Calculated properties

Crystal, Symmetry, Theory, Result
CrTa9Nb2S6, Pma2, vdW-DF3-opt2, D_calc 11.17 g/cm^3; energy above the convex hull of competing phases 85 meV/atom; DOS at E_F 0.64 per eV per atom
Pd6Hg9ZnTe2, P-4m2, r²SCAN+rVV10, D_calc 11.81 g/cm^3; cohesive energy (E_coh) 2.43 eV per atom; DOS at E_F 0.237 per eV per atom
SrCuZnF7, P21, DFT-r2SCAN, D_calc 4.76 g/cm^3; energy above the convex hull of competing phases -13 meV/atom; cohesive energy (E_coh) 4.06 eV per atom
Zn5CoMo6O24, P-4m2, r²SCAN+U, D_calc 2.06 g/cm^3; energy above the convex hull of competing phases 54 meV/atom
Sr3ScInSb4, "P212121, no. 19", DFT-r2SCAN, D_calc 4.78 g/cm^3; energy above the convex hull of competing phases 51 meV/atom; cohesive energy (E_coh) 3.48 eV per atom
Ni3Ga2As, "P-6m2, no. 187", DFT-r2SCAN, D_calc 7.76 g/cm^3; energy above the convex hull of competing phases 27 meV/atom; cohesive energy (E_coh) 4.10 eV per atom; DOS at E_F 0.41 per eV per atom
Sr3PbO, "P63/mmc, no. 194", DFT-r2SCAN, D_calc 5.68 g/cm^3; energy above the convex hull of competing phases 29 meV/atom; cohesive energy (E_coh) 3.85 eV per atom
Li2Co, "R-3m, no. 166", DFT-r2SCAN, D_calc 3.08 g/cm^3; energy above the convex hull of competing phases 174 meV/atom; cohesive energy (E_coh) 2.45 eV per atom; DOS at E_F 0.41 per eV per atom